When SrAg2Cu in R3m is calculated with MACE-MPA-0 (machine-learned potential) (remark: without LO-TO splitting), the maximum zone-center phonon frequency (no LO-TO splitting) is 158 cm⁻¹.

We ran DFT-HSE06 on Al₃Co₂ in P-3m1 and found that its theoretical energy band gap is 0.0 eV.

When K₂AgIrCl₆ in P-3m1 (under uniaxial strain of -0.5% in the [1-100] direction) is calculated with DFT-PBEsol, the lowest Γ-point phonon frequency excluding acoustic modes (imaginary reported as negative) is -28.21 cm⁻¹.

When Al5AsSb4 in Imm2 is calculated with v2-sregTM, the theoretical Eg^dir is 1.122 eV.

We ran DFT-r2SCAN on MgTiRuIr in F-43m (-1% biaxial strain parallel to (111)) and found that its cell volume per atom is 14 A^3/atom.

When Pt9MgAl2 in P-3m1 is calculated with DFT-PBEsol, the cell volume per atom is 15 A^3/atom.

When Ba₂SrCaS₄ in P2/m is calculated with PET-OMAD-S (machine-learned potential), the bulk modulus B is 48 GPa.

When Cu₂HgPbSSe₃ in Cm (with the lattice vectors of Cu₂HgGeSSe₃) is calculated with DFT (LDA), the average DOS within approximately ±0.2 eV of the Fermi level is 0.179 states/eV per atom.